DFT results

InTeBr (#14) by AMSET (on r2SCAN's bands) → photodiode electron mobility μn 12.5 cm²/(V s), μh (photodiode) 11.3 cm²/(V s)
orthorhombic TiY2O5 (#62) by DFT-r2SCAN → ρ_calc 4.74 g/cm3, ΔE vs. competing phases -20 meV/atom, cohesive energy 7.13 eV per atom
ZnCa3O (#221) by DFT-r2SCAN → volume 22.1 Å3/atom
Pd4Tm3Ge4 (#71) by DFT-r2SCAN → formation energy -0.95 eV per atom
ErFe3B4O12 (#155) by r2SCAN+U (remark: 4f moments left out) → site magnetic moment (max.) 4.04 μB, μ0M 0.00 T, lowest energy among non-FM spin configurations, referenced to FM -25 meV per magnetic atom
D03 AlFe3, (100) surface by DFT-r2SCAN → surface energy per unit area 2.19 J m-2
Ca5VO6 (C2/m) by DFT-HSE06 (remark: without scattering by spins) → κ_lat (a axis, 300 K, HSE06 BTE) 16.25 W m-1 K-1, κph,b (300 K, HSE06 BTE) 15.53 W m-1 K-1, c-axis lattice thermal conductivity at room temperature from the Boltzmann transport equation with HSE06 16.72 W m-1 K-1, κL,avg (300 K, isotopically pure, BTE, HSE06) 16.11 W m-1 K-1, κL along the highest-κL direction (BTE, HSE06, 300 K) 17.31 W m-1 K-1
In2SrAs2 (#194), temperature: 300 by Boltzmann equation in the hybrid HSE06 → HSE06 mean relative line width of the phonon modes at room temperature from the Peierls-Boltzmann equation 0.99 %
BaLaO (P4/nmm) by r2SCAN+rVV10 → formation energy -2.05 eV per atom
Hf3NaN4 (#221) by DFT-r2SCAN → volume 11.4 Å3/atom
Ca6MnAl(BO3)6 (P-1) by r2SCAN+U → theoretical band gap Eg 1.42 eV
NiYGeSi (#63) by DFT-r2SCAN → width of the photon-energy interval showing hyperbolic behaviour 0.00 eV, metric chroma (C*) 2, perceptual lightness L* 76, a* 0.00, yellowness (b*) 2, smallest principal value of ħω_p 3.98 eV